Computed values

Q: What does r2SCAN+U+rVV10 give for CuSb₂F₈ in C2/m?
A: The ΔHf is -2.3 eV per atom.

Q: What does r2SCAN with spin–orbit coupling give for Li₄NI in Pbcm?
A: The r2SCAN band gap with spin-orbit coupling is 2.27 eV.